Task: estimate the r2SCAN+rVV10 result for interstitial Si in Al2SbAs (space group P-4m2) (an ordered alloy).
Answer: d_min(Si–Al), q = 0 2.32 Å